Calculated properties

α-cristobalite SiO2(101) with 4.9 Cl per nm², etch step (*O)SiCl3 + HCl(g) + H2O(g) → *OH + H2O(g) + SiCl4(g) (HCl breaking the last Si-O back bond, with H2O as the proton's relay; once the site has reacted with 2 HCl), 1.63 nm² cell
functional: rev-vdW-DF2//r2SCAN+rVV10
remark: r2SCAN+rVV10 missed its lab check on barriers
barrier height ΔE‡ above the adsorbed pre-reaction complex: 1.50 eV
ΔE_TS vs. isolated reactants: 0.87 eV
ΔE‡_rev (adsorbed products → TS): 1.57 eV
maximum energy increase from any state to any later state along the reaction path, counting desorption: 1.50 eV

amorphous mixed oxide of indium, gallium and zinc in the atomic proportions 2:3:1, O atom (neighbours Ga at 1.80 Å (which has 4 O), Ga at 1.92 Å (4 O), In at 2.21 Å (6 O); 3.4 Å from the defect) at an O vacancy holding one H (charge +1; as H on metal; the missing O was bonded to 1 In and 2 Ga; nearest metals Ga at 1.6 Å, In at 2.5 Å, Ga at 2.8 Å, Ga at 2.8 Å and In at 3.2 Å)
functional: r2SCAN meta-GGA
remark: not checked against measurements; a learned potential made the glass; includes a lasting rearrangement of the glass; without the cell's charged background, about 0.2 eV higher per unit of positive charge; with the core hole its sign may differ
O 1s BE shift (initial state only) vs. mean O BE of the defect-free film: -0.06 eV
initial-state ΔBE(O 1s) vs. the same atom without the defect: 0.46 eV